LDA run on GaAlN2 (Pmmn) finished: theoretical lowest direct band-gap energy E_dir = 2.303 eV
HSE06 run on CdZn4O5 (R3m), +2% biaxial strain in the (0001) plane finished: theoretical lowest direct band-gap energy E_dir = 1.776 eV, elastic strain energy = 6.731 meV/atom, ⟨σ_∥⟩ (tension positive) = 4.152 GPa
HISS run on rhombohedral BiCd2SbO6 (R-3, no. 148), on the lattice of Zn2BiSbO6 finished: theoretical lowest direct band-gap energy E_dir = 4.211 eV
rSCAN run on trigonal SnTlCsF6 (P312, no. 149) finished: theoretical lowest direct band-gap energy E_dir = 5.411 eV
HSE06 run on triclinic WMo3O12 (P1, no. 1) finished: theoretical lowest direct band-gap energy E_dir = 2.855 eV
LDA run on hexagonal LaInO3 (lanthanum indate) (P63/mmc, no. 194) finished: theoretical lowest direct band-gap energy E_dir = 2.424 eV
HSE06 run on zinc-blende BeSe (F-43m), +1.5% biaxial strain in the (001) plane finished: theoretical lowest direct band-gap energy E_dir = 5.135 eV; vs experimental value: unstrained BeSe (zincblende, F-43m): smallest direct gap = 5.5 eV (direct gap at zone centre)
HSE06 run on cubic K2ZnMgF6 (Fm-3m, no. 225), on the lattice of MgZnTl2F6 finished: theoretical lowest direct band-gap energy E_dir = 7.744 eV